DFT results

| Formula | System | Theory | Remark | Result |
|---|---|---|---|---|
| non-crystalline HfO2 with 6.7 surface OH groups per square nanometer | reaction O-H* + HfCl4 → O-HfCl3* + HCl at a full inhibitor layer of butyltrihydroxysilane (bound by Si(nBu)(OH)3 + OH* → SiC4H11O3* + H2O; 4.2 per nm²), 1.19 nm² supercell, gas pressure 10 Pa | transition-state theory on r2SCAN+rVV10 | not checked against measurements; an unconfirmed saddle; one patch of a glass that a learned potential made; other bonds change too; the reference layer relaxed to a lower form; with estimated vibrations | log10 of the frequency factor for reaction of the adsorbed molecule in s⁻¹ at 250 °C 11.4; common logarithm of the forward reaction rate coefficient (per second, from the adsorbed state) at 250 °C 2.1 |
| bare Ru(0001) surface | reaction Ru(EtCp)2 → C14H17Ru* + H* (by C-H scission; Ru(EtCp)2 = bis(ethylcyclopentadienyl)ruthenium) at a full inhibitor layer of benzenethiol (bound by PhSH → C6H5S* + ½ H2; 1.9 per nm²), less one molecule per cell,, 1.57 nm² supercell, gas pressure 10 Pa | transition-state theory on rev-vdW-DF2//r2SCAN+rVV10 | not checked against measurements; an unconfirmed saddle; the inhibitors move aside, over an unknown barrier; with estimated vibrations | Arrhenius activation energy of the reaction from the adsorbed state at 250 °C 0.64 eV; common logarithm of the forward reaction rate coefficient (per second, from the adsorbed state) at 250 °C 6.9; decadic logarithm of the reverse reaction rate constant, k in s⁻¹, at 250 °C 7.0; log10 of the reaction probability per surface collision at 250 °C 0.0 |
| bare Ge(100), with buckled dimers (p(2×2)) | (tert-butyl)phosphine adsorbed, 1.28 nm² cell | r2SCAN+rVV10 | - | shortest distance from the molecule's P to the surface's Ge 2.37 Å |
| non-crystalline SiO2 with 4.1 surface OH groups per square nanometer | reaction [C8H17O3P]H* + Hf(NMe2)4 → [C8H17O3P]Hf(NMe2)3* + HNMe2 (Hf(NMe2)4 = tetrakis(dimethylamido)hafnium) at a full inhibitor layer of octylphosphonic acid (bound by OctPO3H2 + OH* → PC8H18O3* + H2O; 4.1 per nm²), less one molecule per cell,, A = 1.45 nm² per cell | r2SCAN+rVV10 | an unconfirmed saddle; one patch of a glass that a learned potential made; the reference layer relaxed to a lower form; the slab has a lower form | length of the reacting H–N bond in the transition-state structure 2.32 Å; length of the reacting Hf–O bond in the transition-state structure 4.19 Å; length of the reacting O–H bond in the transition-state structure 0.97 Å; length of the reacting Hf–N bond in the transition-state structure 2.07 Å |
| amorphous Ta2O5 with 4.7 OH per nm², carrying the product of O-H* + Ru(acac)3 → O-Ru(acac)2* + Hacac | H2 adsorbed, 1.27 nm² cell | r2SCAN+rVV10 | not checked against measurements; a structure isn't fully relaxed; one patch of a glass that a learned potential made; the slab has a lower form | energy of molecular adsorption, with negative values meaning bound -0.74 eV |
| native oxide of Co metal (wurtzite CoO(0001) model, 5.7 bridging OH groups per nm²) | reaction Ru(EtCp)2 → C14H17Ru* + H* (by C-H scission, and then H2O leaves to the gas; Ru(EtCp)2 = bis(ethylcyclopentadienyl)ruthenium) at a full inhibitor layer of 3-hexyne (bound by hexyne + H* → C6H11*; 2.8 per nm²), less one molecule per cell,, A = 1.40 nm² per cell | optB88-vdW//r2SCAN+rVV10 | not checked against measurements; this method nearly closes the oxide's gap | transition-state level, with the zero of energy at the separated reactants 0.26 eV; activation barrier relative to the adsorbed state 1.43 eV; inhibitor-induced shift in transition-state energy (inhibited minus uninhibited surface, each at its best site) 0.29 eV; energy of the adsorbed products relative to the separated reactants -0.08 eV; overall reaction energy, separated reactants to separated products 0.87 eV |
| bare TiN(100) surface | MoO2Cl2 adsorbed on a full inhibitor layer of methanesulfonic acid (bound by MeSO3H → CH3SO3* + ½ H2; 5.6 per nm²), A = 1.78 nm² per cell | rev-vdW-DF2//r2SCAN+rVV10 | not checked against measurements; its electronic state is in doubt | energy of molecular adsorption, with negative values meaning bound -0.35 eV |
| bare W(110) surface | HfI4 adsorbed on a full inhibitor layer of aniline (bound by aniline → C6H6N* + ½ H2; 2.7 per nm²), less one molecule per cell,, A = 1.48 nm² per cell | r2SCAN+rVV10 | - | shortest distance from the molecule's I to the surface's W 2.78 Å; shortest distance from the molecule's Hf to the surface's W 2.77 Å; height of the precursor Hf atom above the topmost heavy atom of the undisturbed layer 0.2 Å; Bader charge of the adsorbate -0.51 e |
| bare Cu(110) surface | MoO2Cl2 adsorbed, A = 1.08 nm² per cell | r2SCAN+rVV10 | a structure isn't fully relaxed | shortest distance from the molecule's Cl to the surface's Cu 2.25 Å; shortest distance from the molecule's Mo to the surface's Cu 2.68 Å; shortest distance from the molecule's O to the surface's Cu 1.94 Å; largest relative Mo–Cl bond length change (elongation) in the adsorbed molecule 19 %; Bader charge of the adsorbate -1.21 e |
| amorphous MoO3 with 4.1 OH per nm² (a model of molybdenum's native oxide), carrying the product of Ru(PhEt)(Et-chd) → Ru(PhEt)* + Et-chd | H2 adsorbed, 1.46 nm² cell | rev-vdW-DF2//r2SCAN+rVV10 | not checked against measurements; a structure isn't fully relaxed; includes a rearrangement of the surface; its electronic state is in doubt; one patch of a glass that a learned potential made; the precursor's own reaction is doubtful | energy of molecular adsorption, with negative values meaning bound -0.10 eV |
| (110) face of silicon in which every outermost atom carries one hydrogen atom | reaction Si-H* + HfCp(NMe2)3 → Si-Hf(NMe2)3* + CpH (HfCp(NMe2)3 = (cyclopentadienyl)tris(dimethylamido)hafnium), 1.25 nm² supercell, gas pressure 10 Pa | transition-state theory on HSE06-D3(BJ)//r2SCAN+rVV10 | r2SCAN+rVV10 missed its lab check on sticking probabilities; with estimated vibrations | base-10 logarithm of the per-site net rate in s⁻¹ at 150 °C, assuming no competing reactions -22.2; base-10 logarithm of the per-site net rate in s⁻¹ at 250 °C, assuming no competing reactions -18.5; base-10 logarithm of the per-site net rate in s⁻¹ at 350 °C, assuming no competing reactions -16.0; base-10 logarithm of the per-site net rate in s⁻¹ at 450 °C, assuming no competing reactions -14.1 |
| non-crystalline Al2O3 with 7.2 surface OH groups per square nanometer | reaction C8H17S* + H2 → OctSH + H* at a full inhibitor layer of 1-octanethiol (bound by OctSH + OH* → C8H17S* + H2O; 4.5 per nm²), 1.11 nm² supercell, gas pressure 10 Pa | transition-state theory on HSE06-D3(BJ)//r2SCAN+rVV10 | r2SCAN+rVV10 missed its lab check on layers' densities and losses; one patch of a glass that a learned potential made; the loss may only thin the layer; the slab has a lower form | base-10 logarithm of the per-site net rate in s⁻¹ at 150 °C, assuming no competing reactions -14.6; base-10 logarithm of the per-site net rate in s⁻¹ at 250 °C, assuming no competing reactions -11.4; base-10 logarithm of the per-site net rate in s⁻¹ at 350 °C, assuming no competing reactions -9.1; base-10 logarithm of the per-site net rate in s⁻¹ at 450 °C, assuming no competing reactions -7.5 |
| bare Pt(111) surface | reaction Hf(NMe2)4 → C8H23HfN4* + H* (by C-H scission; Hf(NMe2)4 = tetrakis(dimethylamido)hafnium) at a full inhibitor layer of butanal (bound by butanal → C4H7O* + ½ H2; 5.4 per nm²), less one molecule per cell,, A = 1.67 nm² per cell | r2SCAN+rVV10 | the reference layer relaxed to a lower form | Bader charge of the reacting C atom at the transition state 0.58 e; Bader charge of the reacting H atom at the transition state -0.02 e |
| bare Co(0001) surface | dicarbonyl(cyclopentadienyl)cobalt adsorbed, A = 0.84 nm² per cell | r2SCAN+rVV10 | - | shortest distance from the molecule's C to the surface's Co 2.03 Å; shortest Co–Co distance between the molecule and the surface 2.49 Å; shortest distance from the molecule's O to the surface's Co 2.12 Å; largest relative Co–C bond length change (elongation) in the adsorbed molecule 9 %; Bader charge of the adsorbate -1.04 e |
| amorphous Si3N4, surface groups: 4.3 NH2/nm² + 4.3 NH/nm² | reaction Ru(cymene)(chd) → Ru(cymene)* + chd (Ru(cymene)(chd) = (1,3-cyclohexadiene)(p-cymene)ruthenium), 1.16 nm² supercell, gas pressure 10 Pa | transition-state theory on r2SCAN+rVV10 | this method missed its lab check on sticking probabilities; a lower path may exist; its edge-sharing tetrahedra may be unusually reactive; one patch of a glass that a learned potential made; the slab has a lower form | base-10 logarithm of the per-site net rate in s⁻¹ at 150 °C, assuming no competing reactions -26.4; base-10 logarithm of the per-site net rate in s⁻¹ at 250 °C, assuming no competing reactions -21.7; base-10 logarithm of the per-site net rate in s⁻¹ at 350 °C, assuming no competing reactions -18.6; base-10 logarithm of the per-site net rate in s⁻¹ at 450 °C, assuming no competing reactions -16.2 |
| bare β-Mo2N(001) | tetrakis(dimethylamido)hafnium adsorbed, A = 1.44 nm² per cell | transition-state theory on rev-vdW-DF2//r2SCAN+rVV10 | not checked against measurements; its electronic state is in doubt; r2SCAN+rVV10's magnetism here may be an artefact; the slab has a lower form | Arrhenius E_des for intact molecular desorption at 250 °C 3.44 eV; log10 k_des (k_des in s⁻¹) for desorption of the intact molecule at 150 °C -17.3; log10 k_des (k_des in s⁻¹) for desorption of the intact molecule at 250 °C -9.5; log10 k_des (k_des in s⁻¹) for desorption of the intact molecule at 350 °C -4.2; log10 k_des (k_des in s⁻¹) for desorption of the intact molecule at 450 °C -0.4 |